Computed values

With r2SCAN+rVV10, we obtain for NaAgCd2Cl6 (space group C2/c) a formation energy of -1.35 eV/atom.

With r2SCAN+rVV10, we obtain for KTlTaBr<sub>6</sub> (space group P-31c, No. 163) a site moments (Ta) of 0.62 μB.

Calculations on BiMgCoO<sub>5</sub> (space group P2<sub>1</sub>/c, No. 14) with DFT-HSE06 yield a calculated least direct gap of 2.35 eV and a calculated band gap with spin-orbit coupling of 2.24 eV.

Calculations on MnCo (space group Pm-3m, No. 221) with DFT-r2SCAN yield a states at the Fermi level per eV per atom of its element (Mn 3d) of 0.63 and a states at the Fermi level per eV per atom of its element (Co 3d) of 0.67.